* orthorhombic Nb2Ru5Ir [Pmmm]: SG4 density of states within about 0.2 eV of the Fermi level 1.060 states/eV per atom